Simulation summary

## initially clean asymmetric-dimer Ge(100)-p(2×2) with HCl added to a coverage of 0.8 × 10¹⁴ cm⁻², recoil ejection of GeCl from the surface, T = 0 K, supercell area 1.28 nm², one trajectory following a 6.716 eV outward normal recoil of the whole GeCl species, with its Ge atom 2.04 Å deeper than the topmost atom and 3 Ge–Ge bonds to the surface
r2SCAN molecular dynamics results
force pulling the GeCl back (at 165.79 fs): 0.66 eV/Å
force pulling the GeCl back (at 209.79 fs): 0.43 eV/Å
force pulling the GeCl back (at 260.39 fs): 0.20 eV/Å